{"compound": "Cs₂LiAlAs₂", "space_group": "Pmma", "method": "optB86b-vdW", "ρ_calc [g/cm3]": 3.95, "ΔE vs. competing phases [meV atom⁻¹]": 156}
{"compound": "Ta₇Nb₃C₅P₆", "space_group": "P2/m", "method": "r2SCAN", "ρ_calc [g/cm3]": 10.26, "ΔE vs. competing phases [meV atom⁻¹]": 74, "atomization energy per atom [eV/atom]": 7.12, "density of states at the Fermi level [per eV per atom]": 0.27}